Simulation summary

When TiHfNiLa<sub>4</sub>N<sub>7</sub> (space group P4<sub>2</sub>mc, No. 105) is calculated with DFT (PBEsol), the ΔE<sub>f</sub> is -1.4 eV atom⁻¹.
When Sc3AlN4 (space group I-43m) is calculated with DFT (r2SCAN), the ΔE<sub>f</sub> is -1.9 eV atom⁻¹.
We ran DFT (r2SCAN) on Sr<sub>2</sub>Ge<sub>2</sub>Si (space group Cmmm, No. 65) and found that its ΔE<sub>f</sub> is -0.6 eV atom⁻¹.
We ran DFT (r2SCAN) on FeAgAl2 (space group P4/mmm) and found that its ΔE<sub>f</sub> is -0.2 eV atom⁻¹.
When GaZrSi<sub>2</sub> (space group Cmmm, No. 65) is calculated with DFT (r2SCAN), the ΔE<sub>f</sub> is -0.5 eV atom⁻¹.
We ran r2SCAN+rVV10 on Ru<sub>2</sub>MgTe<sub>5</sub> (space group Cmc2<sub>1</sub>, No. 36) and found that its ΔE<sub>f</sub> is -0.5 eV atom⁻¹.
We ran DFT (r2SCAN) on ilmenite-type AgSbO<sub>3</sub> and found that its ΔE<sub>f</sub> is -1.1 eV atom⁻¹.
When NbCu<sub>3</sub>BaO<sub>5</sub> (space group P1, No. 1) (no spin) is calculated with DFT (r2SCAN), the ΔE<sub>f</sub> is -2.0 eV atom⁻¹.
We ran r2SCAN+rVV10 on NbCuAu3As3 (space group Cm) and found that its ΔE<sub>f</sub> is -0.2 eV atom⁻¹.
We ran DFT (r2SCAN) on PtAlNbO6 (space group Pbcn) and found that its ΔE<sub>f</sub> is -2.3 eV atom⁻¹.
We ran DFT (r2SCAN) on CrAgAl2 (space group P4/nmm) and found that its ΔE<sub>f</sub> is -0.1 eV atom⁻¹.
We ran r2SCAN+rVV10 on HfPtTeSe<sub>6</sub> (space group P2/m, No. 10) and found that its ΔE<sub>f</sub> is -0.6 eV atom⁻¹.
We ran DFT (r2SCAN) on Ba3YWAs5 (space group P21/c) and found that its ΔE<sub>f</sub> is -1.1 eV atom⁻¹.
When YNiNbO5 (space group P1) is calculated with r2SCAN+U, the ΔE<sub>f</sub> is -2.9 eV atom⁻¹.
When MoRuAu<sub>2</sub>O<sub>6</sub> (space group P3, No. 143) is calculated with r2SCAN+U, the ΔE<sub>f</sub> is -1.0 eV atom⁻¹.
When Ni<sub>3</sub>Mg<sub>3</sub>CuLiO<sub>8</sub> (space group C2/m, No. 12) is calculated with r2SCAN+U, the ΔE<sub>f</sub> is -1.9 eV atom⁻¹.